LiH (space group I4/mmm), Pb_Li, under -1% of biaxial strain in the (001) plane, 1 in 27
functional: MS2
remark: doubtful
M_tot per cell: 0.219 μB
maximum site-projected spin moment: 0.030 μB

ordered BaHf0.5Zr0.5O3 (space group P4/mmm), F_i[0], 30-atom cell
functional: GGA-PBEsol
M_tot per cell: 1 μB
maximum site-projected spin moment: 0.491 μB

Ge7Si5 (space group P3m1), V_Ge[0] (site 2 of 7), 48-atom cell
functional: r²SCAN
remark: doubtful: the moment doesn't fit the electron count, so bands are partly filled on this k-mesh
M_tot per cell: 0.667 μB
maximum site-projected spin moment: 0.125 μB

baddeleyite-type TaNO, Mo_Ta, 1 in 8
functional: r²SCAN+rVV10
M_tot per cell: 1 μB
maximum site-projected spin moment: 0.778 μB

wurtzite ZnSe (space group P63mc), neutral H interstitial, 36-atom cell
functional: vdW-DF
M_tot per cell: 1 μB
maximum site-projected spin moment: 0.385 μB

Na6Cl5Br (space group C2/m), V_Cl[0] (site 1 of 3), 36-atom cell
functional: RPBE
M_tot per cell: 1.002 μB
maximum site-projected spin moment: 0.013 μB

wurtzite AlN, Mg_Al, 1 in 18
functional: GGA-PBE
M_tot per cell: 0.924 μB
maximum site-projected spin moment: 0.137 μB

HT-LiCoO2, F_i[0], 28-atom cell
functional: PBE+U
M_tot per cell: 25 μB
maximum site-projected spin moment: 3.187 μB

Sc5In2N7 (space group Immm), Hg_In, 1 in 4
functional: r²SCANh
remark: doubtful
M_tot per cell: 0.000 μB
maximum site-projected spin moment: 0.000 μB

BN (space group P-6m2), neutral B vacancy (site 1 of 2), 48-atom cell
functional: rSCAN
M_tot per cell: 3 μB
maximum site-projected spin moment: 0.603 μB

α-VSO5 (space group P4/n), neutral H interstitial, 28-atom cell
functional: r²SCAN
M_tot per cell: 5 μB

CsCl-type ScRh, Rh_Sc[0], 32-atom cell
functional: r²SCAN
remark: doubtful: the moment doesn't fit the electron count, so bands are partly filled on this k-mesh
M_tot per cell: 1.822 μB
maximum site-projected spin moment: 0.637 μB

YScO3 (space group R32), F_O (site 1 of 2), 1 in 18
functional: r²SCAN
M_tot per cell: 1 μB
maximum site-projected spin moment: 0.180 μB

LaYNb2O8 (space group C2), Hf substituting for Nb (site 2 of 2), 1 in 4
functional: GGA-PBE
M_tot per cell: 0.985 μB
maximum site-projected spin moment: 0.227 μB

AlAs (space group I-4m2), V_Al[0], under -1% of biaxial strain in the (001) plane, 32-atom cell
functional: PBE+D4
remark: doubtful
M_tot per cell: 0.484 μB
maximum site-projected spin moment: 0.040 μB

Li6Hf2O7 (space group C2/c), Y_Hf, 1 in 4
functional: GGA-PBE
M_tot per cell: 0.936 μB
maximum site-projected spin moment: 0.204 μB

SnGeSe4 (space group I-4), Ga substituting for Sn, 1 in 5
functional: GGA-PBE
M_tot per cell: 0.924 μB
maximum site-projected spin moment: 0.070 μB

GeSiN2O (space group Cm), Bi substituting for Ge, 25% Bi
functional: LAK
M_tot per cell: 1 μB
maximum site-projected spin moment: 0.297 μB

Cd2Ta2O7 (space group Fd-3m), Tl_Cd, 1 in 8
functional: GGA-PBE
remark: doubtful: the moment doesn't fit the electron count, so bands are partly filled on this k-mesh
M_tot per cell: 0.889 μB
maximum site-projected spin moment: 0.255 μB

GeSi2N4 (space group Pm), neutral Ge vacancy (site 2 of 2), 28-atom cell
functional: GGA-PBEsol
M_tot per cell: 3.999 μB

delafossite AgAlO2 (space group R-3m), Mg substituting for Al, 1 in 7
functional: r²SCAN
M_tot per cell: 1 μB
maximum site-projected spin moment: 0.085 μB

InGa3Al2N6 (space group Cm), Mn_Al (site 1 of 2), 25% Mn
functional: PW91
M_tot per cell: 3.999 μB
maximum site-projected spin moment: 3.439 μB

VBrCl (space group Cm), neutral Cl-on-Br antisite, 36-atom cell
functional: r²SCAN+D3(BJ)
M_tot per cell: 0.000 μB
maximum site-projected spin moment: 2.426 μB

β-InSe, Sb_Se, 1 in 16
functional: PBEsol+D3(BJ)
remark: doubtful: the moment doesn't fit the electron count, so bands are partly filled on this k-mesh
M_tot per cell: 0.572 μB
maximum site-projected spin moment: 0.054 μB

tetragonal PbTiO3, Ga_Pb, 25% Ga
functional: LDA
M_tot per cell: 0.969 μB
maximum site-projected spin moment: 0.281 μB

ZrGeO4 (space group F222), N_O (3-fold site), under +1.5% of biaxial strain in the (110) plane (on the ordered crystal's own axes), 1 in 20
functional: r²SCAN
M_tot per cell: 1 μB
maximum site-projected spin moment: 0.523 μB

B20 FeSi, Mn_Fe, 6.25% Mn
functional: mBJ
remark: doubtful: the moment doesn't fit the electron count, so bands are partly filled on this k-mesh
M_tot per cell: 15.71 μB
maximum site-projected spin moment: 2.240 μB

ordered GeAs0.5P0.5, Si_As (site 3 of 3) in a sheet, 16.7% Si
functional: LDA
M_tot per cell: 1 μB
maximum site-projected spin moment: 0.174 μB

kalsilite (KAlSiO4) (space group P63), N substituting for O (2-fold site), 4.17% N
functional: GGA-PBEsol
M_tot per cell: 1.001 μB
maximum site-projected spin moment: 0.494 μB

α-BeCl2 (space group Ibam), Se_Cl, 25% Se
functional: PBE+D3(BJ)
M_tot per cell: 1 μB
maximum site-projected spin moment: 0.511 μB

inverse spinel MgGa2O4 (space group Imma), Zn_Ga (4-fold site), 1 in 16
functional: r²SCAN
M_tot per cell: 1 μB
maximum site-projected spin moment: 0.154 μB

NaReO4 (space group I41/a), N substituting for O, 12.5% N
functional: GGA-PBE
M_tot per cell: 1 μB
maximum site-projected spin moment: 0.468 μB